With GFN1-xTB (tight binding), we obtain for SnSi<sub>11</sub> (space group C2) (remark: doubtful: the gap is so narrow that the bands may be inverted) a reciprocal of the direction-averaged inverse hole effective mass of 0.274 m_0. With DFT (PBEsol), we obtain for a sheet of GaSe a reciprocal of the direction-averaged inverse hole effective mass of 2.840 m_0. Calculations on W3MoS8 (space group Imm2) (-1.6% biaxial strain in the (010) plane) with GFN1-xTB (tight binding) yield a reciprocal of the direction-averaged inverse hole effective mass of 1.070 m_0. With DFT (PBEsol), we obtain for Cs<sub>2</sub>NaLaCl<sub>6</sub> (space group P4/mmm) (P = 2 GPa) (remark: doubtful) a reciprocal of the direction-averaged inverse hole effective mass of 3.991 m_0. With PBE+D3(BJ), we obtain for rocksalt LiBr (space group Fm-3m) (remark: doubtful) a reciprocal of the direction-averaged inverse hole effective mass of 1.010 m_0. Calculations on a sheet of SnGe<sub>5</sub>O<sub>3</sub>Se<sub>3</sub> with DFT (PBE) yield a reciprocal of the direction-averaged inverse hole effective mass of 0.730 m_0. With DFT (PBEsol), we obtain for Rb2S (space group Pnma) a reciprocal of the direction-averaged inverse hole effective mass of 1.650 m_0. Calculations on Mg<sub>2</sub>HfSiO<sub>6</sub> (space group R3) with DFT (PBE) (remark: doubtful) yield a reciprocal of the direction-averaged inverse hole effective mass of 3.008 m_0.